First-principles data

Q: What does DFT-r2SCAN give for boron at a Σ = 17 (410)[001] symmetrical tilt boundary in an fcc copper bicrystal (1 solute atom per 0.79 nm²) (remark: this method missed its lab check)?
A: The segregation energy at the most stable site, relative to an interstitial site in bulk Cu (negative = favorable segregation) is -1.56 eV.

Task: estimate the DFT-PBEsol result for N segregated to the coincidence interface between Cu(111) and Al-terminated wurtzite AlN(0001) (Γ = 1/0.72 atoms/nm², 13:9 interface supercell, twisted by 13.9°, AlN lattice strained -2.2% and -2.2%) (remark: not checked against measurements; an idealized interface, with no sites tried inside the AlN).
Answer: segregation energy at the most stable site, relative to an interstitial site in bulk Cu (negative = favorable segregation) -1.69 eV

Q: What does DFT-r2SCAN give for B at the Cu(111)/α-Al2O3(0001) coincidence interface with Al-terminated α-Al2O3 (substituting for Cu 1.0 Å from the interface plane, towards the Al2O3, one solute atom per 0.72 nm², matched at 13:4 surface cells, rotated by 13.9°, Al2O3 strained by -4.2% and -4.2%) (remark: not checked against measurements; an idealized interface, with no sites tried inside the Al2O3; the cell's two interfaces act on each other across the thin layer; a lower, rearranged form isn't counted)?
A: The energy of the segregated solute minus that of the solute on an interstitial site in bulk Cu is -2.47 eV.

Q: What does r2SCAN+rVV10 give for H at the coincidence interface of Cu(111) with two sheets of 2H-MoS2 (most stable interstitial site, one solute atom per 1.04 nm², matched at 19:12 surface cells, rotated by 6.6°, MoS2 strained by -0.2% and -0.2%) (remark: not checked against measurements; an idealized interface, with no sites tried inside the MoS2)?
A: The energy of the segregated solute minus that of the solute on an interstitial site in bulk Cu is -0.06 eV.